Crystal; Case; Functional; Remark; Result
a-InGaZnO (In:Ga:Zn = 1:4:1); "O atom (bonded to 2 In, 1 Ga and 1 Zn; 3.03 Å from the defect) at an O vacancy (charge 0; the missing O was bonded to 3 Ga; nearest metals Ga at 1.2 Å, Ga at 1.7 Å, Ga at 3.0 Å, Zn at 3.1 Å and Ga at 3.5 Å)"; HSE06 on r2SCAN geometries; "such values missed their lab check; a learned potential made the glass"; nuclear quadrupole coupling constant C_Q of ¹⁷O 2.76 MHz
amorphous In-Ga-Zn oxide (In:Ga:Zn = 2:3:1); O atom (bonded to 2 Ga and 1 Zn at 1.84 to 1.94 Å), defect-free, quenched sample 3; LAK on r2SCAN geometries; "such values missed their lab check; a learned potential made the glass"; nuclear quadrupole coupling constant C_Q of ¹⁷O 4.12 MHz
a-InGaZnO (In:Ga:Zn = 3:1:2); "O atom (bonded to 1 In and 3 Zn; 3.38 Å from the defect) at an O vacancy (charge +2; the missing O was bonded to 2 In and 1 Zn; nearest metals Zn at 2.2 Å, In at 2.6 Å, In at 2.6 Å, Zn at 2.9 Å and In at 3.1 Å)"; LAK on r2SCAN geometries; "such values missed their lab check; a learned potential made the glass"; nuclear quadrupole coupling constant C_Q of ¹⁷O 2.60 MHz
amorphous In-Zn oxide (In:Zn = 5:1); O atom (bonded to 3 In and 1 Zn at 2.05 to 2.33 Å), defect-free, quenched sample 7; r2SCAN with semicore states; "such values missed their lab check; a learned potential made the glass"; nuclear quadrupole coupling constant C_Q of ¹⁷O 1.78 MHz
a-InGaZnO4 model prepared by cooling at 3 K/ps; "O atom (bonded to 1 In, 1 Ga and 2 Zn; 2.54 Å from the defect) at an O vacancy (charge +2; the missing O was bonded to 2 Ga and 2 Zn; nearest metals Ga at 2.1 Å, Zn at 2.2 Å, Zn at 2.3 Å, Ga at 2.4 Å and In at 3.4 Å)"; HSE06 on r2SCAN geometries; "such values missed their lab check; a learned potential made the glass"; nuclear quadrupole coupling constant C_Q of ¹⁷O 0.91 MHz
a-InGaZnO (In:Ga:Zn = 2:1:3); "O atom (bonded to 2 In and 2 Zn; 2.90 Å from the defect) at interstitial H (charge +1; as a hydroxyl; nearest metals In at 2.5 Å, Zn at 2.6 Å, In at 2.6 Å, Zn at 2.7 Å and Zn at 2.8 Å)"; r²SCAN; "such values missed their lab check; a learned potential made the glass"; "nuclear quadrupole coupling constant C_Q of ¹⁷O 2.56 MHz; asymmetry parameter of the nuclear quadrupole interaction 0.55"
amorphous Ga-Zn oxide (Ga:Zn = 2:1); O atom (bonded to 3 Ga at 1.84 to 1.98 Å), defect-free, quenched sample 3; LAK on r2SCAN geometries; "such values missed their lab check; a learned potential made the glass; the sign means little, as η is near 1"; nuclear quadrupole coupling constant C_Q of ¹⁷O -3.87 MHz
amorphous gallium zinc oxide with an atomic Ga:Zn ratio of 1:1; "O atom (bonded to 3 Ga; 2.76 Å from the defect) at an O vacancy (charge 0; the missing O was bonded to 1 Ga and 2 Zn; nearest metals Ga at 1.4 Å, Zn at 1.5 Å, Zn at 1.8 Å, Ga at 3.3 Å and Ga at 3.4 Å)"; HSE06 on r2SCAN geometries; "such values missed their lab check; a learned potential made the glass"; nuclear quadrupole coupling constant C_Q of ¹⁷O 5.25 MHz
amorphous indium gallium oxide with an atomic In:Ga ratio of 1:5; "O atom (bonded to 1 In and 2 Ga; 2.59 Å from the defect) at an O vacancy holding two H (charge 0; as two H on metals; the missing O was bonded to 1 In and 2 Ga; nearest metals Ga at 1.6 Å, Ga at 2.1 Å, In at 2.4 Å, Ga at 3.2 Å and Ga at 3.6 Å)"; r²SCAN; "such values missed their lab check; a learned potential made the glass"; "nuclear quadrupole coupling constant C_Q of ¹⁷O 4.35 MHz; asymmetry parameter of the nuclear quadrupole interaction 0.42"
amorphous In-Ga oxide (In:Ga = 2:1); "O atom (bonded to 2 In and 1 Ga; 2.45 Å from the defect) at interstitial H (charge -1; as a hydroxyl; nearest metals Ga at 2.6 Å, In at 2.7 Å, In at 2.7 Å, In at 2.8 Å and Ga at 3.0 Å)"; HSE06 on r2SCAN geometries; "such values missed their lab check; a learned potential made the glass; it may ionize in a larger cell; metals trap two of the electrons, and in HSE06 such forms are almost never as stable as charge +1"; nuclear quadrupole coupling constant C_Q of ¹⁷O 5.15 MHz
amorphous indium gallium oxide with an atomic In:Ga ratio of 1:1; "O atom (bonded to 3 In and 1 Ga; 2.85 Å from the defect) at an O vacancy holding one H (charge -1; as H on metal; the missing O was bonded to 2 In and 2 Ga; nearest metals Ga at 2.3 Å, In at 2.3 Å, Ga at 2.5 Å, In at 2.7 Å and Ga at 2.8 Å)"; LAK on r2SCAN geometries; "such values missed their lab check; a learned potential made the glass; it may ionize in a larger cell; metals trap two of the electrons, and in HSE06 such forms are almost never as stable as charge +1"; nuclear quadrupole coupling constant C_Q of ¹⁷O -3.14 MHz
amorphous In-Zn oxide (In:Zn = 2:1); "O atom (bonded to 4 In; 3.63 Å from the defect) at an O vacancy (charge 0; the missing O was bonded to 4 In; nearest metals In at 1.4 Å, In at 2.0 Å, In at 2.4 Å, In at 2.8 Å and Zn at 3.7 Å)"; HSE06 on r2SCAN geometries; "such values missed their lab check; a learned potential made the glass"; nuclear quadrupole coupling constant C_Q of ¹⁷O 2.34 MHz
a-InGaZnO (In:Ga:Zn = 2:1:2); "O atom (bonded to 1 In and 2 Zn; 2.94 Å from the defect) at interstitial H (charge +1; as a hydroxyl; nearest metals Zn at 2.5 Å, Ga at 2.5 Å, Zn at 2.5 Å, In at 2.7 Å and In at 2.7 Å)"; r²SCAN; "such values missed their lab check; a learned potential made the glass; includes a lasting rearrangement of the glass"; "nuclear quadrupole coupling constant C_Q of ¹⁷O -1.63 MHz; asymmetry parameter of the nuclear quadrupole interaction 0.58"
a-InGaZnO (In:Ga:Zn = 3:1:1); "O atom (bonded to 3 In and 1 Ga; 3.95 Å from the defect) at an O vacancy holding two H (charge 0; as two H on metals; the missing O was bonded to 2 In and 1 Ga; nearest metals In at 1.8 Å, Ga at 2.0 Å, In at 2.9 Å, Zn at 3.1 Å and In at 3.3 Å)"; HSE06 on r2SCAN geometries; "such values missed their lab check; a learned potential made the glass; includes a lasting rearrangement of the glass"; nuclear quadrupole coupling constant C_Q of ¹⁷O -2.37 MHz
amorphous indium zinc oxide with an atomic In:Zn ratio of 1:5; "O atom (bonded to 3 Zn; 2.83 Å from the defect) at interstitial H (charge -1; as a hydroxyl; nearest metals Zn at 2.4 Å, Zn at 2.4 Å, In at 2.6 Å, Zn at 2.7 Å and In at 2.9 Å)"; r²SCAN; "such values missed their lab check; a learned potential made the glass; it may ionize in a larger cell; metals trap two of the electrons, and in HSE06 such forms are almost never as stable as charge +1"; "nuclear quadrupole coupling constant C_Q of ¹⁷O 4.08 MHz; asymmetry parameter of the nuclear quadrupole interaction 0.52"
amorphous indium zinc oxide with an atomic In:Zn ratio of 1:2; "O atom (bonded to 2 In and 1 Zn; 2.97 Å from the defect) at an O vacancy (charge +2; the missing O was bonded to 1 In and 3 Zn; nearest metals Zn at 2.5 Å, In at 2.8 Å, Zn at 2.9 Å, Zn at 3.0 Å and Zn at 3.1 Å)"; HSE06 on r2SCAN geometries; "such values missed their lab check; a learned potential made the glass"; nuclear quadrupole coupling constant C_Q of ¹⁷O 4.14 MHz
amorphous Ga-Zn oxide (Ga:Zn = 1:5); O atom (bonded to 1 Ga and 2 Zn at 1.88 to 1.98 Å), defect-free, quenched sample 6; r2SCAN with semicore states; "such values missed their lab check; a learned potential made the glass"; nuclear quadrupole coupling constant C_Q of ¹⁷O 3.51 MHz
a-InGaZnO (In:Ga:Zn = 1:1:2); "O atom (bonded to 2 In and 1 Ga; 3.40 Å from the defect) at an O vacancy holding two H (charge 0; as two H on metals; the missing O was bonded to 1 Ga and 2 Zn; nearest metals Ga at 1.9 Å, Zn at 1.9 Å, Zn at 2.1 Å, Zn at 3.1 Å and Ga at 3.3 Å)"; r²SCAN; "such values missed their lab check; a learned potential made the glass"; "nuclear quadrupole coupling constant C_Q of ¹⁷O 5.19 MHz; asymmetry parameter of the nuclear quadrupole interaction 0.57"
amorphous gallium zinc oxide with an atomic Ga:Zn ratio of 1:2; "O atom (bonded to 1 Ga and 3 Zn; 3.88 Å from the defect) at an O vacancy holding two H (charge +2; as one H on metal and a hydroxyl; the missing O was bonded to 2 Ga and 1 Zn; nearest metals Ga at 1.9 Å, Ga at 1.9 Å, Ga at 2.9 Å, Zn at 3.0 Å and Zn at 3.3 Å)"; LAK on r2SCAN geometries; "such values missed their lab check; a learned potential made the glass"; nuclear quadrupole coupling constant C_Q of ¹⁷O 2.04 MHz
In2O3 in the amorphous phase; O atom (bonded to 3 In at 2.03 to 2.06 Å), defect-free, quenched sample 6; LAK on r2SCAN geometries; "such values missed their lab check; a learned potential made the glass"; nuclear quadrupole coupling constant C_Q of ¹⁷O 4.25 MHz
a-InGaZnO (In:Ga:Zn = 4:1:1); "O atom (bonded to 2 In and 1 Ga; 3.53 Å from the defect) at an O vacancy holding one H (charge -1; as H on metal; the missing O was bonded to 3 In; nearest metals In at 1.4 Å, In at 2.2 Å, In at 2.6 Å, In at 3.6 Å and Ga at 3.8 Å)"; LAK on r2SCAN geometries; "such values missed their lab check; a learned potential made the glass; metals trap two of the electrons, and in HSE06 such forms are almost never as stable as charge +1; includes a lasting rearrangement of the glass"; nuclear quadrupole coupling constant C_Q of ¹⁷O 3.93 MHz
Ga2O3 in the amorphous phase; "O atom (bonded to 3 Ga; 3.54 Å from the defect) at an O vacancy (charge 0; the missing O was bonded to 3 Ga; nearest metals Ga at 1.6 Å, Ga at 1.7 Å, Ga at 1.8 Å, Ga at 3.2 Å and Ga at 3.4 Å)"; r²SCAN; "such values missed their lab check; a learned potential made the glass"; "nuclear quadrupole coupling constant C_Q of ¹⁷O 5.76 MHz; asymmetry parameter of the nuclear quadrupole interaction 0.37"
amorphous indium zinc oxide with an atomic In:Zn ratio of 1:3; "O atom (bonded to 1 In and 3 Zn; 2.55 Å from the defect) at an O vacancy with one H 3.5 Å away (charge -1; as H on metal; the missing O was bonded to 1 In and 3 Zn; the metals nearest to the vacant site are Zn at 1.5 Å, Zn at 2.0 Å, Zn at 2.1 Å, In at 2.1 Å and In at 3.5 Å)"; LAK on r2SCAN geometries; "such values missed their lab check; a learned potential made the glass; it may ionize in a larger cell; metals trap two of the electrons, and in HSE06 such forms are almost never as stable as charge +1"; nuclear quadrupole coupling constant C_Q of ¹⁷O 2.95 MHz
a-InGaZnO (In:Ga:Zn = 1:3:6); O atom (bonded to 3 Zn at 1.83 to 1.95 Å), defect-free, quenched sample 8; r2SCAN with semicore states; "such values missed their lab check; a learned potential made the glass"; nuclear quadrupole coupling constant C_Q of ¹⁷O 5.22 MHz
amorphous indium gallium oxide with an atomic In:Ga ratio of 1:2; O atom (bonded to 2 In and 1 Ga at 1.79 to 2.12 Å), defect-free, quenched sample 3; r2SCAN with semicore states; "such values missed their lab check; a learned potential made the glass; the sign means little, as η is near 1"; nuclear quadrupole coupling constant C_Q of ¹⁷O -4.92 MHz
amorphous In-Ga oxide (In:Ga = 3:1); "O atom (bonded to 1 In and 2 Ga; 2.80 Å from the defect) at an O vacancy holding one H (charge +1; as H on metal; the missing O was bonded to 3 In and 1 Ga; nearest metals Ga at 1.8 Å, In at 2.2 Å, In at 2.3 Å, In at 2.8 Å and Ga at 3.4 Å)"; r²SCAN; "such values missed their lab check; a learned potential made the glass"; "nuclear quadrupole coupling constant C_Q of ¹⁷O 5.42 MHz; asymmetry parameter of the nuclear quadrupole interaction 0.59"
a-InGaZnO (In:Ga:Zn = 4:2:3); "O atom (neighbours Ga at 1.86 Å (which has 4 O), Zn at 1.92 Å (4 O), Zn at 2.05 Å (5 O); 2.64 Å from the defect) at an O vacancy with one H 2.7 Å away (charge -1; as H on metal; the missing O was bonded to 1 In, 1 Ga and 1 Zn; the metals nearest to the vacant site are Zn at 1.8 Å, In at 1.8 Å, In at 2.8 Å, In at 2.9 Å and Ga at 3.1 Å)"; LAK on r2SCAN geometries; "such values missed their lab check; a learned potential made the glass; metals trap two of the electrons, and in HSE06 such forms are almost never as stable as charge +1; the sign means little, as η is near 1"; "nuclear quadrupole coupling constant C_Q of ¹⁷O 5.09 MHz; asymmetry parameter of the nuclear quadrupole interaction 0.91"
amorphous In-Ga-Zn oxide (In:Ga:Zn = 3:2:1); O atom (bonded to 2 In, 1 Ga and 1 Zn at 1.90 to 2.28 Å) (the higher in coupling of 2 such), defect-free, quenched sample 5; LAK on r2SCAN geometries; "such values missed their lab check; a learned potential made the glass"; nuclear quadrupole coupling constant C_Q of ¹⁷O -2.56 MHz
a-InGaZnO (In:Ga:Zn = 1:3:2); "O atom (bonded to 2 Ga and 1 Zn; 1.67 Å from the defect) at interstitial H (charge +1; as a hydroxyl; nearest metals Zn at 2.3 Å, Ga at 2.3 Å, Zn at 2.8 Å, Ga at 2.9 Å and Ga at 3.0 Å)"; r²SCAN; "such values missed their lab check; a learned potential made the glass; includes a lasting rearrangement of the glass"; "nuclear quadrupole coupling constant C_Q of ¹⁷O 3.93 MHz; asymmetry parameter of the nuclear quadrupole interaction 0.61"
amorphous gallium zinc oxide with an atomic Ga:Zn ratio of 5:1; O atom (bonded to 3 Ga at 1.82 to 2.01 Å), defect-free, quenched sample 3; LAK on r2SCAN geometries; "such values missed their lab check; a learned potential made the glass"; nuclear quadrupole coupling constant C_Q of ¹⁷O 6.36 MHz
a-InGaZnO (In:Ga:Zn = 5:1:6); "O atom (neighbours Ga at 1.86 Å (which has 3 O), Zn at 1.96 Å (4 O), Zn at 2.02 Å (5 O), Zn at 2.03 Å (5 O); 2.9 Å from the defect) at an O vacancy (charge 0; the missing O was bonded to 1 In, 1 Ga and 2 Zn; nearest metals Ga at 1.4 Å, Zn at 1.6 Å, Zn at 1.7 Å, In at 2.7 Å and Zn at 3.3 Å)"; LAK on r2SCAN geometries; "such values missed their lab check; a learned potential made the glass"; "nuclear quadrupole coupling constant C_Q of ¹⁷O -2.83 MHz; asymmetry parameter of the nuclear quadrupole interaction 0.76"
a-InGaZnO (In:Ga:Zn = 1:1:4); O atom (bonded to 1 Ga and 2 Zn at 1.83 to 1.94 Å), defect-free, quenched sample 5; r2SCAN with semicore states; "such values missed their lab check; a learned potential made the glass"; nuclear quadrupole coupling constant C_Q of ¹⁷O 5.22 MHz